When Ga on Si's site next to Sn on Si's site in alpha-quartz SiO2 (P3221) (charge 0, spin 1/2, about C1 symmetry, nucleus: Si with 4 O at 1.60 to 1.62 Å, 3.79 Å from the atom with the most spin) is calculated with DFT-HSE06 (remark: the isotropic part lacks core polarization), the ²⁹Si principal hyperfine coupling constant (smallest in magnitude) is 2.38 MHz, the intermediate-magnitude principal value of the ²⁹Si hyperfine tensor is 3.35 MHz and the ²⁹Si HF tensor principal value Aii (largest in magnitude) is 3.65 MHz.